Calculated properties

Ru<sub>3</sub>Nb<sub>3</sub>Ge<sub>2</sub>Si (P31m, trigonal)
functional: PBEsol
ΔH<sub>f</sub>: -0.56 eV atom⁻¹

antimonselite (antimony selenide)
functional: r2SCAN
remark: doubtful: it includes the strain energy of another functional's geometry
ΔH<sub>f</sub>: -0.28 eV atom⁻¹
measured: formation enthalpy = -128.7 kJ/mol (298.15 K, weighted average of two determinations, calorimetry)

Al<sub>2</sub>Te<sub>5</sub> (C2/m, monoclinic)
functional: MACE-MPA-0 (machine-learned potential)
ΔH<sub>f</sub>: -0.14 eV atom⁻¹

Cd<sub>6</sub>SSe<sub>4</sub>Te (P3m1, trigonal)
functional: HSE06
remark: doubtful: it includes the strain energy of another functional's geometry
ΔH<sub>f</sub>: -0.55 eV atom⁻¹